Q: What does r2SCAN+rVV10 give for B2H6 adsorbed on H–Si(110) (every top-layer Si singly H-terminated) (1.25 nm² surface unit cell) (remark: not checked against measurements)?
A: The molecular E_ads, negative for exothermic adsorption is -0.18 eV.

Q: What does r2SCAN ΔSCF give for an O atom (of a hydroxyl; neighbours In at 2.21 Å (which has 6 O), In at 2.33 Å (6 O), In at 2.44 Å (5 O); H at 1.005 Å; 1.01 Å from the defect) at interstitial H (charge +1; as a hydroxyl; nearest metals In at 2.5 Å, In at 2.6 Å, In at 2.7 Å, In at 2.7 Å and In at 3.0 Å) in amorphous oxide with a metal composition of In:Ga:Zn = 5:1:3 (remark: a learned potential made the glass; without the cell's charged background, about 0.2 eV higher per unit of positive charge)?
A: The ΔBE(O 1s) relative to the O mean in the defect-free film is 1.55 eV.

Q: What does HISS + transition-state theory with a kT/h prefactor give for an O vacancy near the interface of amorphous HfO2 on amorphous In2O3 (2.0 Å into the amorphous HfO2 from interface 1, total charge 0, reaction: the O vacancy + H2 → 2 H on its cations) (remark: one path at one site in one model; the H2 is bound to the site; more than one step, with one saddle converged; not checked against measurements)?
A: The log10 of the reverse-reaction rate per second with zero-point vibrational energy correction, 125 °C is -5.0 and the log10 of the reverse-reaction rate per second with zero-point vibrational energy correction, 400 °C is 2.6.

Q: What does LAK on r2SCAN geometries give for an H atom (neighbours Ga at 1.69 Å (which has 3 O), Ga at 1.76 Å (3 O); nearest O at 2.67 and 2.78 Å) at an O vacancy holding two H (charge +2; as one H on metal and a hydroxyl; the missing O was bonded to 2 Ga and 1 Zn; nearest metals Ga at 1.8 Å, Ga at 1.9 Å, Zn at 2.3 Å, Zn at 2.7 Å and Zn at 3.6 Å) in amorphous Ga-Zn oxide (Ga:Zn = 1:2) (remark: such values missed their lab check, which had only other elements; a learned potential made the glass)?
A: The ²H quadrupole coupling constant C_Q is 0.071 MHz and the asymmetry ηQ of the quadrupole coupling tensor is 0.36.

Q: What does ωB97M-V//ωB97X-D3(BJ) give for the gas-phase oxidative addition Pt(acac)2 + Si2H6 → Pt(SiH3)2(acac)2 (acac: acetylacetonate) (remark: this method missed its lab check on activation energies)?
A: The singlet TS enthalpy relative to isolated reactants (T = 298 K) is 102.5 kJ mol⁻¹.

Task: estimate the ωB97M-V/SMD//B3LYP-D4 result for Si–O bond cleavage by aqueous HF2⁻ in the low-k organosilicate cluster model Si(OSiH3)(CH3)2-OSiH3 (with 3 extra explicit water molecules and 1 M etchant, via an associative route) (remark: this method missed its lab check; the change with temperature is unreliable).
Answer: activation free energy at 80 °C (largest rise from the reactants or any earlier minimum) 90.8 kJ mol⁻¹ and log10 of the Eyring rate constant per bond (s⁻¹) at 80 °C and 1 M etchant -0.6

Task: estimate the r2SCAN+rVV10 result for a free-standing (101) film of 6 cation layers cut from rutile (P42/mnm) GeO2 (2×1 cell, with 5 H2O taken up on each face per 46 Å² cell) (remark: not checked against measurements).
Answer: surface relaxation of the metal-layer spacing d_1,2 compared with the bulk crystal (first layer outermost, mean of both surfaces) 0.5 %, surface relaxation of the metal-layer spacing d_2,3 compared with the bulk crystal (first layer outermost, mean of both surfaces) -0.1 % and surface relaxation of the metal-layer spacing d_3,4 compared with the bulk crystal (first layer outermost, mean of both surfaces) 0.0 %

Q: What does r2SCAN give for a substitutional Al impurity at the Ga site next to F in an interstitial position (Al_{Ga}–F_{i}) in hexagonal gallium mononitride (charge +1, Cs symmetry, local vibrational mode: the highest of 7)?
A: The ν_harm is 788 cm^-1.

Task: estimate the HSE06 ΔSCF on r2SCAN geometries result for an In atom (with a share of the trapped electrons; neighbours O at 2.14, 2.15, 2.30 and 2.46 Å; nearest metal In at 2.79 Å; 4.9 Å from the defect) at interstitial H (charge -1; as a hydroxyl; nearest metals In at 2.5 Å, Zn at 2.7 Å, Zn at 2.7 Å, Zn at 2.7 Å and Zn at 2.7 Å) in amorphous In-Ga-Zn oxide (In:Ga:Zn = 1:1:4) (remark: not checked against measurements; a learned potential made the glass; metals trap two of the electrons, and in HSE06 such forms are almost never as stable as charge +1; includes a lasting rearrangement of the glass; without the cell's charged background, about 0.2 eV higher per unit of positive charge).
Answer: ΔBE(In 3d) relative to the In mean in the defect-free film -0.17 eV

Task: estimate the r2SCAN result for the P-S pair (P on Cu's site and S on Cu's site) in Cu in Fm-3m (108-site supercell, 3.14 Å apart, on lattice sites 2.53 Å apart, sharing no host neighbours).
Answer: relaxation volume difference ΔΩ_rel (pair minus sum of isolated defects) 1.5 Å^3, maximum displacement d_max of the host atoms 0.12 angstrom, partial charge on phosphorus from Bader analysis -0.56 e, closest P-Cu contact 2.34 angstrom, off-center displacement of P 0.24 angstrom and partial charge on sulfur from Bader analysis -0.75 e

Task: estimate the PBEsol ΔSCF on r2SCAN+rVV10 geometries result for a surface Hf atom (bonded to 6 O and H, and to C of the adsorbate; 0.8 Å below the adsorbate-free surface's top heavy atom) beside intact adsorbed GaEt3 on HfO2(-111) (monoclinic, clean surface) (surface coverage 0.76 nm⁻²) (remark: its lab check passed, but had no case like this; less sure for a transition metal in a compound).
Answer: ΔBE(Hf 4f7/2) vs. the substrate peak 0.02 eV

Task: estimate the r2SCAN-D4/SMD//B3LYP-D4 with 12 explicit outer waters result for [HfF(OH)5]2- + HF = [HfF2(OH)4]2- + H2O (aqueous) (remark: not checked against measurements, and ωB97M-V/SMD's mean absolute error on binding constants is 1.8 log units).
Answer: base-10 logarithm of the equilibrium constant at 25 °C 6.6

Q: What does r2SCAN give for an In atom (neighbours O at 2.11, 2.12, 2.15, 2.16, 2.21 and 2.43 Å; nearest metal Ga at 2.94 Å; 4.99 Å from the defect) at an O vacancy (charge +1; the missing O was bonded to 1 In and 2 Ga; nearest metals Ga at 1.7 Å, In at 1.9 Å, Ga at 2.6 Å, Ga at 3.3 Å and In at 3.4 Å) in amorphous In-Ga-O with In:Ga = 1:1 (remark: a learned potential made the glass; this form is never the stable one in HSE06)?
A: The s contribution to the local spin moment in the PAW sphere is 0.002 electrons, the p-orbital spin population in the atom's PAW sphere is 0.001 electrons and the on-site d spin population (PAW sphere) is 0.001 electrons.

Q: What does ωB97M-V//ωB97X-D3(BJ) give for the gas-phase dissociation CHClI2⁺ (rearranged) → CHClI + I⁺ (remark: not checked against measurements)?
A: The fragmentation energy at 0 K is 2.96 eV.

Q: What does transition-state theory on ωB97M-V//PBE0-D3(BJ) give for the gas-phase reaction PEt3 → PHEt2 + C2H4 (remark: not checked against measurements)?
A: The log10(k∞/s⁻¹) at 200 °C is -20.9, the log10(k∞/s⁻¹) at 300 °C is -14.8 and the log10(k∞/s⁻¹) at 400 °C is -10.5.

Task: estimate the r2SCAN result for an O atom (bonded to 2 In and 2 Ga at 1.85 to 2.43 Å) in amorphous InGaZnO4 (a-InGaZnO4) (undefected host, quenched structure no. 6) (remark: such values missed their lab check; a learned potential made the glass).
Answer: C_Q(¹⁷O) 3.35 MHz and asymmetry ηQ of the quadrupole coupling tensor 0.83

Task: estimate the CCSD(T) with measured sublimation enthalpies result for the reaction Ru(PhEt)(chd)(g) + 10 H2(g) → Ru(s) + C6H6(g) + 8 CH4(g) (PhEt: ethylbenzene, chd: 1,3-cyclohexadiene).
Answer: ΔH_298K for the reaction -7.36 eV

Task: estimate the transition-state theory on r2SCAN+rVV10 result for SiH3Cl adsorbed on amorphous SiO2 film surface with an areal OH density of 4.1/nm² (1.45 nm² slab cell, gas phase at 10 Pa) (remark: not checked against measurements; one patch of a glass that a learned potential made; the slab has a lower form).
Answer: log₁₀ of the equilibrium fractional surface coverage of the undissociated molecule at 250 °C, reactions excluded -6.6

Q: What does PBEsol give for Ti-site-substituted SrTiO3 in the perovskite structure (1 Zr per 4 f.u.) ((001)-oriented film under -1% biaxial strain, space group P1, pseudocubic setting with a ≤ b) (remark: not checked against measurements; for one orientation of the dopants; the cell is polar, so this may be a frozen ferroelectric's response; its symmetry isn't settled; omits the quantum motion that keeps real SrTiO3 non-polar; includes local shifts around the defects)?
A: The P_ionic from formal oxidation states is 12.1 μC/cm².

Task: estimate the HISS result for a substitutional Si impurity at the N site (SiN) in wurtzite aluminium nitride (total magnetic moment 3 μB for q = +2 and 2 μB for q = +1) (remark: the spin is unsure; this method missed its lab check).
Answer: trap level Et − Ev (2+/+) 2.08 eV and trap depth Ec − Et (2+/+) 4.54 eV

Task: estimate the r2SCAN result for a substitutional Ge impurity at the Hf site (GeHf) in hafnium zirconate (HfZrO4) in P-1 (ordered phase of the alloy).
Answer: number of unpaired electrons in the +2 charge state 0.0, number of unpaired electrons in the +1 charge state 1, number of unpaired electrons in the 0 charge state 0.0 and number of unpaired electrons in the -2 charge state 0.0

Q: What does ωB97M-V//ωB97X-D3(BJ) give for the splitting of a free Si(O)H2 molecule into neutral SiH2 and O fragments (remark: not checked against measurements)?
A: The energy required to break the bond at T = 0 K is 6.19 eV.

Task: estimate the B3LYP-D4/C-PCM with 12 explicit outer waters result for [In(C3H2O4)2(H2O)2]⁻ in aqueous solution (octahedral, singlet, ligand bound by 4 carboxyl O; ligand, in any protonation state: malonate).
Answer: dav(In–O_carboxyl) 2.161 angstrom, average In–OH₂ bond length 2.196 angstrom, count of donated hydrogen bonds to outer-sphere water 4 and number of hydrogen bonds accepted from outer-sphere water molecules 7

Task: estimate the optB88-vdW//rev-vdW-DF2 result for the reaction Ni(iPr-amd)2(g) + 2 SiH4(g) → NiSi2(s) + 2 CH3CH(CH3)NCHCH3(g) + 2/3 CH3CHCH2(g) + 2 CH3CN(g) + 5 H2(g) (iPr-amd: N,N'-diisopropylacetamidinate) (remark: this method missed its lab check, putting depositions too far uphill).
Answer: electronic energy change of the reaction, ΔE 1.63 eV, Gibbs free energy change at 200 °C for gaseous reactants and products each at 1 bar -3.79 eV, Gibbs free energy change at 300 °C for gaseous reactants and products each at 1 bar -4.77 eV and Gibbs free energy change at 400 °C for gaseous reactants and products each at 1 bar -5.75 eV

Q: What does r2SCAN+rVV10 give for one yttrium atom on an unsupported, defect-free hexagonal bilayer of SiO2 (in its adsorbed configuration) (remark: this method missed its lab check)?
A: The out-of-plane distance from the center plane of the sheet is 2.68 angstrom.

Task: estimate the RPBE//rev-vdW-DF2 result for the reaction PH2* → PH* + H* on Ir(111) (remark: not checked against measurements).
Answer: ΔEr (each adsorbed species calculated separately) -0.54 eV

Q: What does LAK on r2SCAN geometries give for a Zn atom (bonded to 4 O at 1.85 to 2.04 Å) in amorphous oxide with a metal composition of In:Ga:Zn = 1:3:2 (undefected host, quenched structure no. 4) (remark: such values missed their lab check; a learned potential made the glass; the sign means little, as η is near 1)?
A: The C_Q (e²qQ/h) of ⁶⁷Zn is -29.1 MHz.

Task: estimate the HSE06 on r2SCAN geometries result for an In atom (bonded to 5 O and 1 H; to 6 O without the defect; 2.06 Å from the defect) at interstitial H (charge -1; as H on metal; nearest metals In at 1.8 Å, In at 2.1 Å, Ga at 3.3 Å, Zn at 3.4 Å and In at 3.6 Å) in amorphous In-Ga-Zn oxide (In:Ga:Zn = 2:2:1) (remark: such values missed their lab check, which had only other elements; a learned potential made the glass; usually not the lowest form at this charge).
Answer: quadrupole coupling constant C_Q of ¹¹⁵In -144 MHz

Task: estimate the RPBE//rev-vdW-DF2 result for the reaction Ru(EtCp)* → Ru* + (EtCp)* on Ru/Si-terminated CsCl-type RuSi(110) (remark: this method puts whole depositions too far uphill).
Answer: ΔEr (each adsorbed species calculated separately) 2.13 eV

Q: What does RPBE//rev-vdW-DF2 give for MoONCl on Mo/N-terminated β-Mo2N(001) (remark: the same calculation in rev-vdW-DF2 missed its lab check)?
A: The ΔEf (vs. Mo(s), HCl(g), NH3(g), H2O(g), H2(g)) is -1.70 eV.

Task: estimate the r2SCAN+rVV10 result for Zn and Hf co-doped wurtzite AlN (16.7% and 16.7% of cation sites, respectively) ((0001) thin film under -2% biaxial strain, one quasirandom Al32Zn8Hf8N48 supercell).
Answer: average Born dynamical charge of Al transverse to the c axis 2.63 e, mean Z*33 of Al (3 ∥ c) 2.74 e, average Born dynamical charge of Zn transverse to the c axis 1.78 e, mean Z*33 of Zn (3 ∥ c) 1.94 e, average Born dynamical charge of Hf transverse to the c axis 3.66 e and mean Z*33 of Hf (3 ∥ c) 3.96 e

Q: What does harmonic transition-state theory on r2SCAN+rVV10//rev-vdW-DF2 give for the dissociation of adsorbed Ti(C6H6)(NH3) into adsorbed Ti(C6H6)(NH2) and H on the N/Ti-terminated TiN(100) surface (remark: the same calculation in rev-vdW-DF2 missed its lab check on barriers)?
A: The log₁₀ of the forward rate constant kf (s⁻¹) at 200 °C is 9.7, the log₁₀ of the forward rate constant kf (s⁻¹) at 300 °C is 10.2, the log₁₀ of the forward rate constant kf (s⁻¹) at 400 °C is 10.6 and the log10 of the reverse rate constant in s⁻¹ at 300 °C, per site at unit coverages is 2.6.